First-principles data

MoNiF₆ (space group R-3) / PBEsol / mean atomic volume 12.7 Å³ per atom
BiSnAu (space group Fddd) / PBEsol / DOS within ~0.4 eV of E_F 0.413 states/eV per atom
Ba3As2S8 (space group P-3m1), -0.75% biaxial strain in the (0001) plane / mBJ / electron effective mass m* 0.46 m_0
AlGaSTeSe (space group P1), -0.5% isotropic strain within the (100) plane / HSE06 / onset of the high-absorption region (α ≥ 10/μm) 3.372 eV / reflectivity at 589 nm 20.87 % / refractive index at 589 nm 2.682 / 589 nm extinction coefficient 0.000 / refractive index at 193 nm 2.447 / 193 nm extinction coefficient 2.229